DFT results

Within DFT-r2SCAN, La2PuN4 [Pbam] is found to have an abs(m_spin) on Pu (SOC) of 1.86 Bohr magnetons.

rhombohedral EuHgBr₂ [R3̄m] was studied in r2SCAN+rVV10, where its abs(m_spin) on Eu (SOC) equals 6.86 Bohr magnetons and its total spin magnetic moment with spin-orbit coupling equals 6.98 μB per formula unit.

orthorhombic CuHgPtO₄ [Imma] was studied in DFT-r2SCAN, where its abs(m_spin) on Cu (SOC) equals 0.62 Bohr magnetons.

Within DFT-r2SCAN, orthorhombic HfTi₅In₇ [Imm2] is found to have an abs(m_spin) on Hf (SOC) of 0.20 Bohr magnetons, an abs(m_spin) on Ti (SOC) of 0.72 Bohr magnetons and a total spin magnetic moment with spin-orbit coupling of 4.34 μB per formula unit.